DFT results

| crystal | system | functional | energy relative to the unstrained structure [meV/atom] | uniaxial stress (tension positive) [N/m] |
|---|---|---|---|---|
| hafnium vanadium selenide HfVSe4 | ultrathin sheet, ε = +1% along the shortest lattice translation, zero transverse strain | PET-OMat-S (machine-learned potential) | 0.696 | 0.598 |